DFT results

We ran r2SCAN meta-GGA on Y5Au2Sb (space group I4/mcm) and found that its electronic density of states at the Fermi level N(E_F) is 0.83 per eV per atom.

We ran r2SCAN meta-GGA on tetragonal SrRhIrGe2 (space group P4/nmm, no. 129) and found that its electronic density of states at the Fermi level N(E_F) is 0.46 per eV per atom.

We ran r2SCAN meta-GGA on orthorhombic YSnSi (space group Cmcm, no. 63) and found that its electronic density of states at the Fermi level N(E_F) is 0.40 per eV per atom.

When hexagonal CeAgPb (space group P63mc, no. 186) is calculated with r2SCAN meta-GGA, the electronic density of states at the Fermi level N(E_F) is 0.040 per eV per atom.

When Y4GeSe3 (space group Cmmm) is calculated with r2SCAN meta-GGA, the electronic density of states at the Fermi level N(E_F) is 0.33 per eV per atom.

We ran r2SCAN meta-GGA on orthorhombic Y2ZnIn2 (space group Amm2, no. 38) and found that its electronic density of states at the Fermi level N(E_F) is 0.62 per eV per atom.

When Sc3Mg3PdGe2 (space group P-62m) is calculated with r2SCAN meta-GGA, the electronic density of states at the Fermi level N(E_F) is 0.25 per eV per atom.

We ran r2SCAN meta-GGA on orthorhombic Ca2Mg5Pt3 (space group Cmc21, no. 36) and found that its electronic density of states at the Fermi level N(E_F) is 0.42 per eV per atom.

We ran r2SCAN meta-GGA on tetragonal ZrW4Mo5 (space group P4/mmm, no. 123) and found that its electronic density of states at the Fermi level N(E_F) is 0.45 per eV per atom.

We ran r2SCAN meta-GGA on orthorhombic Sr6Ag2Ga (space group Fmmm, no. 69) and found that its electronic density of states at the Fermi level N(E_F) is 0.68 per eV per atom.

When Hg2CuTi-type Fe2CrGa is calculated with r2SCAN meta-GGA, the electronic density of states at the Fermi level N(E_F) is 0.80 per eV per atom.

When monoclinic Sr2Ni2As2N (space group C2/m, no. 12) is calculated with r2SCAN meta-GGA, the electronic density of states at the Fermi level N(E_F) is 0.56 per eV per atom.